Computed values

Calculations on Pm-3m TaIr3 (100) deposited on Pm-3m SrTiO3 (100) with r2SCAN+rVV10 (remark: this method failed a lab check: work of separation) yield a work of separation per unit area of 3.54 J m-2.